{"compound": "rhombohedral CrKO₄Sb", "space_group": "R3̄, rhombohedral", "method": "PBE+U", "ΔHf [eV per atom]": -2.0}
{"compound": "tetragonal lutetium oxychloride", "space_group": "P4/nmm, tetragonal", "method": "AM05", "theoretical band gap Eg [eV]": 4.8}
{"compound": "rhombohedral CGeHfSn", "space_group": "R3m, rhombohedral", "method": "DFT-PBEsol", "density [g/cm^3]": 8.189, "average nearest-neighbor distance ⟨dNN⟩ [Å]": 2.249, "lattice parameter a [Å]": 3.404, "unit-cell parameter c [Å]": 23.15, "mean first-shell distance at the Hf site [Å]": 2.093}
{"compound": "tetragonal Co₉Si₂Y", "space_group": "I4₁/amd, tetragonal", "method": "DFT-PBE", "largest local spin magnetic moment μ_spin [Bohr magnetons]": 1.120}
{"compound": "rhombohedral CN₃Zr₄", "space_group": "R3̄m, rhombohedral", "method": "revPBE", "theoretical band gap Eg [eV]": 0.0}
{"compound": "ordered Sb₂Se₁.₅Te₁.₅", "system": "free-standing 2D crystal, +4.5% biaxial strain in its plane", "method": "HSE06@PBE", "theoretical band gap Eg [eV]": 0.8}
{"compound": "trigonal Ge₂Sc₂Te₅", "space_group": "P3̄m1, trigonal", "system": "+2.4% biaxial strain in the (0001) plane, other dimensions held", "method": "rVV10", "average nearest-neighbor distance ⟨dNN⟩ [Å]": 2.989, "minimum first-shell distance around Ge [Å]": 3.053, "longest Ge bond length in the first coordination shell [Å]": 3.083}
{"compound": "L10 iron palladium", "space_group": "P4/mmm, tetragonal", "method": "DFT-r2SCAN", "volume [Å^3/atom]": 14}